DFT results

| crystal | space group | system | functional | remark | work function φ [eV] |
|---|---|---|---|---|---|
| Hf2Ta2NbC5 | I4/mmm | (001) slab, slab thickness = 11.2 Å | hybrid DFT (HSE06) | doubtful | 3.39 |
| Ti2IrSi2 | P4/mbm | (100) slab, slab thickness = 9.1 Å | hybrid DFT (HSE06) | - | 4.29 |
| YVGe | P4/nmm | (100) surface, 9.6 Å film | DFT (r2SCAN) | doubtful | 3.57 |
| Sc5Fe | C2/m | (100) slab, slab thickness = 5.1 Å | DFT (r2SCAN) | - | 3.35 |
| LaNi3Zn2 | Cmcm | (110) slab, slab thickness = 6.1 Å | hybrid DFT (HSE06) | - | 3.11 |
| Au3CuIn | Pmmn | (001) slab, slab thickness = 15.6 Å | hybrid DFT (HSE06) | - | 4.02 |
| Zr2VSe6 | - | 2D sheet | r2SCAN+D3(BJ)-ATM | - | 5.87 |
| Ba2Pt6AlP | R-3m | (11-20) slab, slab thickness = 9.8 Å | DFT (r2SCAN) | - | 4.25 |
| NbNiAs | Pnma | (001) slab, slab thickness = 7.2 Å | DFT (r2SCAN) | - | 3.89 |
| Y6AuSe5 | C2/m | (010) surface, 12.1 Å film | vdW-DF-C09 | - | 2.67 |
| YAuAgAl | F-43m | (110) slab, slab thickness = 7.1 Å | DFT (r2SCAN) | - | 3.71 |
| YNiGe2 | Cmcm | (100) slab, slab thickness = 4.0 Å | DFT (LDA) | - | 4.13 |
| CrPd4 | I4/m | (110) surface, 8.6 Å film | DFT-PBEsol | not the ground state | 4.81 |
| LaZnAl | C2/m | (110) slab, slab thickness = 7.9 Å | r2SCAN+SOC | - | 3.16 |
| MnPSe4 | C2/m | sheet, 2 layers | GAM | - | 5.01 |
| TiTaNbIr | F-43m | (110) slab, slab thickness = 6.7 Å | hybrid DFT (HSE06) | - | 4.53 |